DFT results

At the transition-state theory on optB88-vdW//r2SCAN+rVV10 level, the reaction O-H* + Ti(NMe2)4 → O-Ti(NMe2)3* + HNMe2 (Ti(NMe2)4 = tetrakis(dimethylamido)titanium) on a-SiO₂ with a surface OH coverage of 4.1 per nm² (1.45 nm² supercell, gas pressure 10 Pa) (remark: r2SCAN+rVV10 missed its lab check on sticking probabilities; a higher saddle may lie on the way; an unconfirmed saddle; one patch of a glass that a learned potential made; the saddle may be that of another motion; the slab has a lower form; with estimated vibrations) shows a log10 of the rate constant from the adsorbed state in s⁻¹ at 250 °C of 11.1, a log10(k_rev/s⁻¹) at 250 °C of 11.1 and a log10 of the reactive sticking probability at 250 °C of 0.0.
According to transition-state theory on HSE06-D3(BJ)//r2SCAN+rVV10, the reaction [C5HF6O2]* + MoO2Cl2 → Cl* + [C5HF6O2]MoO2Cl at a full inhibitor layer of hexafluoroacetylacetone (enol) (bound by Hhfac + OH* → C5HO2F6* + H2O; 2.7 per nm²), less one molecule per cell, on amorphous Al2O3 with 7.2 OH per nm² (1.11 nm² cell, gas at 10 Pa) (remark: not checked against measurements; from a constrained structure, not a true saddle; one patch of a glass that a learned potential made; the constraint may raise the top; the products lie above the transition state; the slab has a lower form; with estimated vibrations) has a log10 of the rate constant from the adsorbed state in s⁻¹ at 400 °C of 2.7.